1. amorphous Ga-Zn oxide (Ga:Zn = 1:5), Zn atom (bonded to 4 O at 1.88 to 2.05 Å), defect-free, quenched sample 6: HSE06 on r2SCAN geometries (remark: such values missed their lab check; a learned potential made the glass) quadrupole coupling C_Q of ⁶⁷Zn 21.4 MHz
2. amorphous Ga-Zn-O with Ga:Zn = 1:2, Zn atom (bonded to 4 O; 3.79 Å from the defect) at interstitial H (charge -1; as H on metal; nearest metals Zn at 1.6 Å, Zn at 1.6 Å, Ga at 3.0 Å, Zn at 3.5 Å and Zn at 3.6 Å): r²SCAN (remark: such values missed their lab check; a learned potential made the glass; usually not the lowest form at this charge; includes a lasting rearrangement of the glass) quadrupole coupling C_Q of ⁶⁷Zn 22.7 MHz, field-gradient asymmetry η 0.43